Computed values

Crystal	Space group	System	Theory	Remark	Formation enthalpy [eV]
Ag2 Fe2 O5 S2 Sr3	I4/mmm, No. 139	neutral O-site vacancy (site 2 of 2), supercell size: 28 atoms, reference: pure elements	DFT-PBEsol	not the ground state	3.8
LaTi2Ir2	I4/mmm	neutral Ti interstitial, 25-atom cell, from the pure elements	BEEF-vdW	doubtful: it includes the strain energy of another functional's geometry	2.3
Ca2 Ga3 Hf1 Pt4	P-4m2, No. 115	neutral Hf-on-Pt antisite (site 2 of 3), supercell size: 30 atoms, reference: pure elements	DFT-HSE06	doubtful: it includes the strain energy of another functional's geometry	2.2
Cu3 Ge4 La2 Pd1	P-4m2, No. 115	neutral Ge-on-Cu antisite (5-fold site), supercell size: 30 atoms, reference: pure elements	DFT-r2SCAN	-	0.6
Bi3 Ca5	P63/mcm, No. 193	neutral Bi-site vacancy, 32-atom cell, Ca-rich growth conditions	DFT-HSE06	doubtful: it includes the strain energy of another functional's geometry	0.5
HfPd2In	P4/mmm	neutral In-on-Pd antisite, 32-atom cell, from the pure elements	DFT-PBEsol	-	1.5
Ag1 Co4 Ni3	P2/m, No. 10	neutral Ag-on-Co antisite (next to 4 Ag, 6 Co and 2 Ni), supercell size: 32 atoms, reference: pure elements	MACE-MPA-0 (machine-learned potential)	-	0.7
Co1 Ru5 Ta2	P4/mmm, No. 123	neutral Co-site vacancy, supercell size: 32 atoms, reference: pure elements	r2SCAN+rVV10	doubtful: it includes the strain energy of another functional's geometry	2.4
Bi1 In2 Sb1	I-42d, No. 122	neutral Bi-site vacancy, supercell size: 32 atoms, reference: pure elements	DFT-HSE06	doubtful: it includes the strain energy of another functional's geometry	2.9
K1 Tl1	Cmce, No. 64	neutral O interstitial, 24-atom cell, Tl-rich growth conditions	DFT (LDA)	doubtful: it includes the strain energy of another functional's geometry	-3.1
Gd1 In1 Mg1	P-62m, No. 189	neutral Ar interstitial, supercell size: 27 atoms, reference: pure elements	MACE-MPA-0 (machine-learned potential)	-	0.2
Ag14GaSn	Amm2	neutral Ag vacancy (site 4 of 7), 32-atom cell, from the pure elements	DFT-PBEsol	-	0.9
Bi2 Pt1 Sc6	P31m, No. 157	neutral Bi interstitial, supercell size: 27 atoms, reference: pure elements	DFT-HSE06	doubtful: it includes the strain energy of another functional's geometry	1.1
Fe8 Pt1	I4/mmm, No. 139	neutral Pt-on-Fe antisite (next to 12 Fe and 2 Pt), 27-atom cell, Fe-rich growth conditions	AM05	doubtful: it includes the strain energy of another functional's geometry	-0.2
ordered Cs2.5K0.5Bi	P-6m2, No. 187	neutral K-site vacancy, supercell size: 32 atoms, reference: pure elements	DFT-r2SCAN	-	1.2
Ag2 Ba5 Sn1	Fmmm, No. 69	neutral Ag-site vacancy (site 1 of 2), supercell size: 32 atoms, reference: pure elements	DFT-PBEsol	-	0.8